Simulation summary

At the HSE06 level, a substitutional Cu impurity at the Si site in α-quartz SiO2 (P3_221, No. 154) (remark: this method missed its lab check on levels) shows a zero phonon line (hole capture at charge -2) of 4.30 eV, a relaxation energy (hole capture at charge -2) of 1.00 eV, a mean phonon energy (hole capture at charge -2) of 100 meV, a lower bound on the Huang Rhys factor (hole capture at charge -2) of 10.0, a classical barrier to nonradiative capture (hole capture at charge -2) of 2.75 eV and an emission peak if radiative (hole capture at charge -2) of 3.31 eV. At the r2SCAN+rVV10 on rescaled rev-vdW-DF2 geometries level, subsurface interstitial F under the stepped Mo(321) surface (1.8 F atoms/nm², most stable site up to 2.15 Å deep) (remark: the same calculation in rev-vdW-DF2 missed its lab check on pure metals; a host atom moved far off its site) shows an absorption energy (F taken from gaseous HF minus ½ H2, negative if exothermic) of 3.42 eV and an energy relative to F on the surface of 5.60 eV. At the r²SCAN level, an In atom (bonded to 6 O at 2.10 to 2.38 Å) in amorphous InGaZnO4 with a low mass density of 5.53 g cm⁻³ (no defects, quench #1) (remark: such values missed their lab check, which had only other elements; a learned potential made the glass) shows a quadrupole coupling C_Q of ¹¹⁵In of -161 MHz and a field-gradient asymmetry η of 0.83. According to optB88-vdW//rev-vdW-DF2, the dissociation of adsorbed CH2CHCHC into adsorbed CHCHCHC and H on Ru(0001) (remark: not checked against measurements) has a reaction energy (each species adsorbed separately) of -0.31 eV. At the HSE06 on r2SCAN geometries level, an In atom (neighbours O at 2.10, 2.15, 2.16, 2.16 and 2.19 Å; nearest metal In at 2.93 Å; 2.15 Å from the defect) at an O vacancy (charge +1; the missing O was bonded to 4 In; nearest metals In at 1.9 Å, In at 2.1 Å, In at 2.4 Å, In at 2.9 Å and In at 3.7 Å) in amorphous In-Zn oxide (In:Zn = 5:1) (remark: not checked against measurements; a learned potential made the glass; it may ionize in a larger cell; this method's Ga and In couplings were 30 to 70% too small in two measured radicals; the isotropic part lacks core polarization; this form is never the stable one in HSE06) shows an isotropic ¹¹⁵In hyperfine coupling of 536 MHz, a principal ¹¹⁵In hyperfine value (smallest in size) of 507 MHz, a principal ¹¹⁵In hyperfine value (middle in size) of 510 MHz and a principal ¹¹⁵In hyperfine value (largest in size) of 591 MHz. At the HISS level, Cd on Ga's site next to a vacancy of N in wurtzite GaN (P63mc) (net spin 1 μB at charge +1 and 0 μB at charge 0) (remark: one charge is never the lowest (negative U); from an extrapolated curve; such barriers missed their lab check, and real ones can be far lower) shows a classical capture barrier from the configuration-coordinate curves (hole capture at charge 0) of 0.01 eV. According to rev-vdW-DF2//r2SCAN+rVV10, the etch step (*Ge)(*Si)(*SiH)SiH + H2O2(g) → (*Ge)(*SiH)SiH(OH) + *Si(OH) (H2O2 breaking the Si-Si back bond; Ge in place of one of the site's Si neighbours) on mono-H-terminated Si(100)-(2×1) (one H bonded to each dimer atom) (1.18 nm² slab cell) (remark: not checked against measurements) has an adsorption energy before reaction (negative if bound) of -0.27 eV and a reaction energy (from the separated reactants to the product) of -3.90 eV. At the rev-vdW-DF2 with HSE06 band edges level, a Ta interstitial in monoclinic HfO2 (using elemental reference phases for the atomic chemical potentials) (remark: a lower state may be missing; an unsure finite-size correction; not checked against measurements) shows a formation energy with Fermi level in mid gap of 3.43 eV and a most stable charge with Fermi level in mid gap of 4 e. At the scalar-relativistic r2SCAN level, the isolated neutral Mg–I diatomic system (lowest state found, E(AB) − E(A) − E(B)) (remark: not checked against measurements) shows an interaction energy (0.5 Å apart) of 1214.2 eV, an interaction energy (0.6 Å apart) of 717.5 eV, an interaction energy (0.7 Å apart) of 446.5 eV, an interaction energy (0.8 Å apart) of 276.2 eV, an interaction energy (0.9 Å apart) of 173.0 eV and an interaction energy (1 Å apart) of 111.9 eV. At the DD-r2SCAN level, a F interstitial in baddeleyite (ZrO2) (N↑ − N↓ equivalent to 2 μB at q = +1 and 1 μB at q = 0, higher-lying local minimum at q = +1) (remark: the same atoms are lower as another defect; such values missed their lab check) shows a vertical emission energy if radiative (electron capture at charge +1) of 4.05 eV. According to LAK ΔSCF on r2SCAN geometries, a Zn atom (neighbours O at 1.92, 1.94, 2.06 and 2.24 Å; nearest metal Zn at 3.12 Å; 1.92 Å from the defect) at an O vacancy (charge +2; the missing O was bonded to 1 In and 3 Zn; nearest metals Zn at 1.9 Å, In at 2.1 Å, Zn at 2.2 Å, Zn at 3.1 Å and Zn at 3.2 Å) in amorphous In-Zn mixed oxide with a molar In-to-Zn ratio of 1:1 (remark: not checked against measurements; a learned potential made the glass; without the cell's charged background, about 0.2 eV higher per unit of positive charge) has a core-level Zn 2p binding-energy shift (relative to its element's mean in the defect-free film) of 0.68 eV. According to HISS + transition-state theory with a kT/h prefactor, a Si3≡C• dangling bond near the Al2O3/4H-SiC(0001) interface (0.9 Å into the 4H-SiC from interface 2, the C face, (000-1), of 4H-SiC against Al2O3, total charge +1, reaction: among the atoms of C-H + H in a bond of the channel, a step that breaks C-Si, C-H and Al-H and forms C-H and C-Al) (remark: one path at one site in one model; a more direct path may be much lower; the products have a lower arrangement; the same calculation in HSE06 missed its lab check) has a log10 of the zero-point-corrected reverse rate per second (at 125 °C) of 5.8 and a log10 of the zero-point-corrected reverse rate per second (at 400 °C) of 9.0.